DFT results

1. RbAuI6 (P-1, #2): r²SCAN+rVV10 mean Bader basin volume (Rb) 30.1 Å³, mean Bader basin volume (Au) 25.1 Å³, mean Bader basin volume (I) 45.1 Å³
2. SrLaPd2Ge4 (Amm2): r2SCAN mean Bader basin volume (Sr) 18.7 Å³, mean Bader basin volume (La) 22.8 Å³, mean Bader basin volume (Pd) 21.0 Å³, mean Bader basin volume (Ge) 22.0 Å³